Computed values

We ran ωB97X-D3(BJ) on the gas-phase reaction SiCl(CH3)3 + HOSiH2OSiH2OH → Si(CH3)3(OSiH2OSiH2OH) + HCl (second reactant: a molecular model of a pair of neighbouring silanols; surface modeled: silica) and found that its H-O Mayer bond order (longer reacting bond in the second reactant) is 0.93.